gas-phase reaction InMe2(SiCl3) → InMe2 + SiCl3
functional: PBE0-D3(BJ)
R(In-Si_LG) in the reactant, LG = leaving group: 2.602 Å
summed Wiberg-Mayer bond order to the departing ligand: 0.82
compliance-based force constant of the bond that breaks: 108 N/m
q_Bader(LG), reactant (LG = leaving group): -0.37 e
De (frozen fragment geometries): 279 kJ/mol